Within ωB97X-D3(BJ), gaseous C2N2 (name: cyanogen) is found to have a Hirshfeld charge on each N atom of -0.14 e and a Hirshfeld charge on each C atom of 0.14 e.